* low-density amorphous InGaZnO4 (4.75 g/cm³) with an O vacancy, 168-atom model no. 6: r2SCAN (remark: a learned potential made the glass; not checked against measurements) average energy across every O site after local relaxation only, relative to the most stable form found, +2 charge state 1.93 eV, width (σ) of the energy distribution over all O sites, q = +2, each only locally relaxed 0.70 eV